{"compound": "AlGa3Se4F4", "space_group": "P3m1, No. 156", "method": "PET-MAD-S 1.6+D3(BJ) (machine-learned potential)", "ΔH_f [eV atom⁻¹]": -1.68}
{"compound": "BaMg2As2O8", "space_group": "R-3, No. 148", "method": "WC", "remark": "doubtful: it includes the strain energy of another functional's geometry", "ΔH_f [eV atom⁻¹]": -2.10}